{"formula": "filled skutterudite CeFe4P12", "xc": "PBE+D3", "energy of formation [eV/atom]": -0.80}